[transition-state theory on rev-vdW-DF2//r2SCAN+rVV10] clean (10-10) facet of Ru, reaction MoO2Cl2 → MoOCl2* + O*, 0.92 nm² cell, gas at 10 Pa (remark: this method missed its lab check on sticking probabilities; a higher saddle may lie on the way; its electronic state is in doubt; r2SCAN+rVV10's magnetism here may be an artefact; with estimated vibrations): log k (base 10, k in s⁻¹) for the surface reaction from the adsorbed state at 250 °C = 6.4
[transition-state theory on HSE06-D3(BJ)//r2SCAN+rVV10] a-Al2O3 (7.2 OH/nm²), reaction O-H* + HfCl4 → O-HfCl3* + HCl at a full inhibitor layer of ethanol (bound by EtOH + OH* → C2H5O* + H2O; 5.4 per nm²), 1.11 nm² cell, gas at 10 Pa (remark: not checked against measurements; one patch of a glass that a learned potential made; the slab has a lower form; with estimated vibrations): log k (base 10, k in s⁻¹) for the surface reaction from the adsorbed state at 250 °C = 3.1
[transition-state theory on rev-vdW-DF2//r2SCAN+rVV10] methyl-functionalized amorphous SiO2 (model of SiOCH) with 2.8 Si-CH3/nm² and 1.4 OH/nm², reaction O-H* + Ru(dmbd)(CO)3 → O-Ru(CO)3(dmbd·H)* (Ru(dmbd)(CO)3 = tricarbonyl(2,3-dimethylbutadiene)ruthenium) at a full inhibitor layer of acetic acid (bound by AcOH + OH* → C2H3O2* + H2O; 0.7 per nm²), 1.45 nm² cell, gas at 10 Pa (remark: not checked against measurements; an unconfirmed saddle; one patch of a glass that a learned potential made; the slab may have a lower form; with estimated vibrations): log k (base 10, k in s⁻¹) for the surface reaction from the adsorbed state at 250 °C = -9.7
[transition-state theory on HSE06-D3(BJ)//r2SCAN+rVV10] β-Si3N4(0001) with surface group densities of 6.0 nm⁻² (OH) and 6.0 nm⁻² (NH), reaction N-H* + hexyne → N-(hexyne·H)* (hexyne = 3-hexyne), 1.50 nm² cell, gas at 10 Pa (remark: r2SCAN+rVV10 missed its lab check on sticking probabilities; a higher saddle may lie on the way; an unconfirmed saddle; the slab has a lower form; with estimated vibrations): log k (base 10, k in s⁻¹) for the surface reaction from the adsorbed state at 250 °C = -22.9
[transition-state theory on ωB97M-V//r2SCAN+rVV10] a-HfO2 (6.7 OH/nm²), reaction O-H* + Hf(MeCp)2Me(OMe) → O-Hf(MeCp)2Me* + MeOH (Hf(MeCp)2Me(OMe) = methoxo(methyl)bis(methylcyclopentadienyl)hafnium) at a full inhibitor layer of aniline (bound by aniline + OH* → C6H6N* + H2O; 4.2 per nm²), 1.19 nm² cell, gas at 10 Pa (remark: not checked against measurements; a surface atom is drawn up, over an unknown barrier; from a constrained structure, not a true saddle; one patch of a glass that a learned potential made; with estimated vibrations): log k (base 10, k in s⁻¹) for the surface reaction from the adsorbed state at 250 °C = -27.3
[transition-state theory on rev-vdW-DF2//r2SCAN+rVV10] clean (110) facet of Mo, reaction [C4H9S]* + SiH3(NiPr2) → NiPr2* + [C4H9S]SiH3 (SiH3(NiPr2) = (diisopropylamino)silane) at a full inhibitor layer of butanethiol (bound by BuSH → C4H9S* + ½ H2; 5.9 per nm²), 1.54 nm² cell, gas at 10 Pa (remark: not checked against measurements; from a constrained structure, not a true saddle; with estimated vibrations): log k (base 10, k in s⁻¹) for the surface reaction from the adsorbed state at 250 °C = -59.9
[transition-state theory on optB88-vdW//r2SCAN+rVV10] clean (100)-oriented TiN surface, reaction [C5H7O2]* + RuCp2 → C5H5* + [C5H7O2]Ru(C5H5)* (RuCp2 = bis(cyclopentadienyl)ruthenium) at a full inhibitor layer of acetylacetone (enol) (bound by Hacac → C5H7O2* + ½ H2; 3.4 per nm²), less one molecule per cell,, 1.78 nm² cell, gas at 10 Pa (remark: not checked against measurements; from a constrained structure, not a true saddle; with estimated vibrations): log k (base 10, k in s⁻¹) for the surface reaction from the adsorbed state at 250 °C = -34.5
[transition-state theory on rev-vdW-DF2//r2SCAN+rVV10] bare W(110), reaction [C6H5N]H* + Ta(NtBu)(NMe2)3 → [C6H5N]Ta(NtBu)(NMe2)2* + HNMe2 (Ta(NtBu)(NMe2)3 = (tert-butylimido)tris(dimethylamido)tantalum) at a full inhibitor layer of aniline (bound by aniline → C6H6N* + ½ H2; 2.0 per nm²), 1.48 nm² cell, gas at 10 Pa (remark: not checked against measurements; with estimated vibrations): log k (base 10, k in s⁻¹) for the surface reaction from the adsorbed state at 250 °C = 1.4
[transition-state theory on optB88-vdW//r2SCAN+rVV10] clean (111) facet of Cu, reaction [C8H17S]* + HfCp(NMe2)3 → NMe2* + [C8H17S]Hf(C5H5)(NMe2)2 (HfCp(NMe2)3 = (cyclopentadienyl)tris(dimethylamido)hafnium) at a full inhibitor layer of 1-octanethiol (bound by OctSH → C8H17S* + ½ H2; 6.1 per nm²), less one molecule per cell,, 1.48 nm² cell, gas at 10 Pa (remark: not checked against measurements; a lower path may exist; from a constrained structure, not a true saddle; with estimated vibrations): log k (base 10, k in s⁻¹) for the surface reaction from the adsorbed state at 250 °C = -49.5
[transition-state theory on HSE06-D3(BJ)//r2SCAN+rVV10] hydroxylated monoclinic ZrO2(-111), with 4.5 bridging OH per nm², reaction O-H* + MoO2Cl2 → O-MoO2Cl* + HCl at a full inhibitor layer of (dimethylamino)trimethylsilane (bound by SiMe3(NMe2) + H* → SiC3H9* + C2H7N; 3.0 per nm²), 1.33 nm² cell, gas at 10 Pa (remark: not checked against measurements; from a constrained structure, not a true saddle; the top may be a constrained point on the way into the layer; with estimated vibrations): log k (base 10, k in s⁻¹) for the surface reaction from the adsorbed state at 400 °C = 3.8